LaCoAl (C2/m), (010) surface, 6.6 Å film | PBEsol | surface energy 1.4 J/m²